{"compound": "Pt₂TiS₅Se", "space_group": "P3m1, no. 156", "system": "I-on-Se substitution, substitution level 1/4", "method": "rVV10", "electronic density of states near the Fermi level (within about 0.4 eV) [states/eV per atom]": 0.303}